r2SCAN+rVV10 gives polar orthorhombic (Pca21) HfO2 with Er on 6.25% of the cation sites and compensating vacancies on 1.56% of the O sites (stress-free, one quasi-random Hf30Er2O63 cell) (remark: not checked against measurements) a unit-cell edge length a of 5.244 Å, a cell length b of 5.032 Å and a unit-cell parameter c of 5.071 Å.
r²SCAN gives wurtzite GaN with B on 16.7% of the cation sites ((0001) film at -1% biaxial strain, one quasi-random Ga40B8N48 cell) (remark: not checked against measurements) a unit-cell edge length a of 3.046 Å and a unit-cell parameter c of 5.076 Å.
r²SCAN predicts that polar orthorhombic Hf₀.₅Zr₀.₅O₂ (space group Pca2_1) with 3.12% of the cations replaced by Ta and 1.56% of the anions replaced by N (fully relaxed, single Zr₁₆Hf₁₅TaO₆₃N SQS) (remark: not checked against measurements) has a unit-cell edge length a of 5.266 Å, a cell length b of 5.046 Å and a unit-cell parameter c of 5.078 Å.
r2SCAN+rVV10 predicts that layered hexagonal (held flat) AlN with La on 16.7% of the cation sites (clamped to the wurtzite phase's (0001) plane at -2% biaxial strain, one quasi-random Al40La8N48 cell) (remark: not checked against measurements) has a unit-cell edge length a of 3.180 Å and a unit-cell parameter c of 5.548 Å.
PBEsol predicts that polar orthorhombic (Pca21) Hf0.5Zr0.5O2 with Pb on 9.38% of the cation sites and compensating vacancies on 4.69% of the O sites (stress-free, one quasi-random Zr15Hf14Pb3O61 cell) (remark: not checked against measurements) has a unit-cell edge length a of 5.291 Å, a cell length b of 5.032 Å and a unit-cell parameter c of 5.124 Å.
PBEsol gives tantalum carbide (space group Fm3̄m) a lattice parameter along the a axis of 4.441 Å. In experiments on it, a = 4.46 Å (fcc).
r²SCAN gives wurtzite AlN alloyed with Mg and Ta at 25% and 12.5% of the cation sites, respectively ((0001)-oriented film at -2% biaxial strain, single Al₃₀Mg₁₂Ta₆N₄₈ special quasirandom structure) (remark: not checked against measurements) a unit-cell edge length a of 3.157 Å and a unit-cell parameter c of 5.151 Å.
r²SCAN gives polar orthorhombic (Pca21) HfO2 with La on 6.25% of the cation sites and compensating vacancies on 1.56% of the O sites ((111) film at +2% biaxial strain, one quasi-random Hf30La2O63 cell) (remark: not checked against measurements) a unit-cell edge length a of 5.328 Å, a cell length b of 5.102 Å and a unit-cell parameter c of 5.137 Å.
LDA predicts that sphalerite-type GaN with Zr occupying 6.25% of the cation sublattice and compensating vacancies occupying 2.08% of it (fully relaxed, single Ga₄₄Zr₃N₄₈ SQS) (remark: not checked against measurements) has a unit-cell edge length a of 4.488 Å.
HSE06 predicts that polar orthorhombic (Pca21) ZrO2 with S on 6.25% of the anion sites (fully relaxed Zr₃₂O₆₀S₄ supercell) (remark: not checked against measurements) has a unit-cell edge length a of 5.317 Å, a cell length b of 5.143 Å and a unit-cell parameter c of 5.105 Å.
r2SCAN+rVV10 gives perovskite SrSnO3 ((001) film at +2% biaxial strain, space group Pnma, pseudocubic axes a ≤ b) (remark: not checked against measurements) a unit-cell edge length a of 4.118 Å, a unit-cell dimension b of 4.118 Å, a c-axis length of 3.978 Å, a V_cell/Z of 67.47 Å³ and a mean interoctahedral B–X–B bond angle of 158.1 deg.
PBEsol gives polar orthorhombic (Pca21) ZrO2 ((001) film at +1% biaxial strain) (remark: not checked against measurements) a unit-cell edge length a of 5.309 Å, a cell length b of 5.101 Å and a unit-cell parameter c of 5.039 Å.